Simulation summary

Compound, System, Theory, Remark, "Core-level N 1s binding-energy shift (relative to N bonded to 2 C and Ta in gaseous Ta(NMe2)5, the mean over its unlike such atoms) [eV]", "Initial-state part of the N 1s shift (relative to N bonded to 2 C and Ta in gaseous Ta(NMe2)5, the mean over its unlike such atoms) [eV]", "Final-state (screening) part of the N 1s shift (relative to N bonded to 2 C and Ta in gaseous Ta(NMe2)5, the mean over its unlike such atoms) [eV]"
"dried amorphous SiO2, with strained, exposed Si and 1.4 free OH per nm²", "N atom (in C8H24N4Ta; bonded to 2 C and Ta; accepting an H bond from O; one of 4 alike) of reacted Ta(NMe2)5 (split into C8H24N4Ta (on O) and C2H6N (on Si)), coverage 0.69 per nm²", r²SCAN ΔSCF on r²SCAN+rVV10 geometries, "not checked against measurements; one small patch, and a learned potential made the glass; the surface is metastable, as it has a lower form; other products may be lower", 0.62, 1.28, -0.66